Simulation summary

## the transition state of the gas-phase protolysis Ti(CH3CH(CH3)O)4 + HCl → Ti(CH3CH(CH3)O)3Cl + CH3CH(CH3)OH, singlet path
ωB97X-D3(BJ) results
bond-breaking Ti···O distance: 1.93 Å
Mayer bond order of the breaking Ti–O bond: 0.60
bond-breaking H···Cl distance: 1.57 Å
Mayer bond order of the breaking H–Cl bond: 0.54
incipient Ti–Cl bond distance: 3.46 Å
Mayer bond order between the bond-forming Ti and Cl atoms: 0.16